PBEsol + Landauer transport predicts that Zn at the Σ11 STGB (boundary plane (113), tilt axis [1-10]) in fcc Rh (sitting substitutionally on Rh positions, solute excess counted as 1.19 solute atoms per nm²) (remark: the same calculation in r2SCAN missed its lab check on pure metals' clean boundaries; may not be converged) has an added area-specific resistance vs. the undoped boundary of 0.048 fΩ m², a RA of 0.249 fΩ m², a 1 − T̄ (T̄ = mean electron transmission probability) of 36.9 % and a ballistic Landauer conductance per unit area of 1.482 ×10¹⁵ S/m². r2SCAN + Landauer transport gives P at the Σ3(112)[1-10] symmetric tilt GB in fcc Cu (sitting substitutionally on Cu positions, solute excess counted as 6.39 solute atoms per nm²) (remark: this method missed its lab check on pure metals' clean boundaries; may not be converged) an added area-specific resistance vs. the undoped boundary of 0.522 fΩ m², a RA of 0.627 fΩ m², a 1 − T̄ (T̄ = mean electron transmission probability) of 41.4 % and a ballistic Landauer conductance per unit area of 0.6604 ×10¹⁵ S/m². r2SCAN + Landauer transport gives C at the asymmetric 33.6° grain boundary (-2 -13 5)/(-3 -3 2) (Σ33) in bcc Mo (lowest-energy structure located, 5.73 solutes per nm²) (remark: this method missed its lab check on pure metals' clean boundaries; a lower structure may exist) an added area-specific resistance vs. the undoped boundary of 0.219 fΩ m², a RA of 1.06 fΩ m², a mean electron reflectivity seen from the (-2 -13 5) grain of 56.5 %, a mean electron reflectivity seen from the (-3 -3 2) grain of 55.9 % and a ballistic Landauer conductance per unit area of 0.5317 ×10¹⁵ S/m². LAK + Landauer transport predicts that Ta at the (11-24)[1-100] symmetric tilt grain boundary in hcp Ru (substituting for Ru, 1.55 solute atoms per nm²) (remark: the same calculation in r2SCAN missed its lab check on pure metals' clean boundaries; may not be converged) has an added area-specific resistance vs. the undoped boundary of 0 fΩ m², a RA of 0.749 fΩ m², a 1 − T̄ (T̄ = mean electron transmission probability) of 57.0 % and a ballistic Landauer conductance per unit area of 0.7609 ×10¹⁵ S/m². PBEsol + Landauer transport predicts that Ni substituting for Al at the Σ3 (112)[1-10] symmetric tilt grain boundary in CsCl-type NiAl (4.98 solute atoms per nm²) (remark: the same calculation in r2SCAN missed its lab check on pure metals' clean boundaries; the solute changed the boundary's structure; may not be converged) has an added area-specific resistance vs. the undoped boundary of 0.198 fΩ m², a RA of 0.478 fΩ m², a 1 − T̄ (T̄ = mean electron transmission probability) of 33.4 % and a ballistic Landauer conductance per unit area of 0.6987 ×10¹⁵ S/m². r2SCAN + Landauer transport predicts that interstitial B at the Σ3 (112)[1-10] symmetric tilt grain boundary in CsCl-type RuAl (solute coverage of 4.59 nm⁻²) (remark: this method missed its lab check on pure metals' clean boundaries; may not be converged) has an added area-specific resistance vs. the undoped boundary of 0.861 fΩ m², a RA of 1.52 fΩ m², a 1 − T̄ (T̄ = mean electron transmission probability) of 67.5 % and a ballistic Landauer conductance per unit area of 0.4449 ×10¹⁵ S/m². LAK + Landauer transport predicts that C segregated to the Σ75 (3 -4 0)/(2 -11 10) asymmetric grain boundary (52.2°) in fcc Ir (lowest-energy structure located, 1.8 solutes per nm²) (remark: the same calculation in r2SCAN missed its lab check on pure metals' clean boundaries) has an added area-specific resistance vs. the undoped boundary of 0.023 fΩ m², a RA of 0.639 fΩ m², a mean electron reflectivity seen from the (3 -4 0) grain of 56.3 %, a mean electron reflectivity seen from the (2 -11 10) grain of 55.6 % and a ballistic Landauer conductance per unit area of 0.8761 ×10¹⁵ S/m². r2SCAN + Landauer transport predicts that Cl substituting for Si at the Σ11 (113)[1-10] symmetric tilt grain boundary in fluorite CoSi2 (1.07 solute atoms per nm²) (remark: this method missed its lab check on pure metals' clean boundaries; may not be converged) has an added area-specific resistance vs. the undoped boundary of 0.13 fΩ m², a RA of 2.11 fΩ m², a 1 − T̄ (T̄ = mean electron transmission probability) of 62.9 % and a ballistic Landauer conductance per unit area of 0.2976 ×10¹⁵ S/m².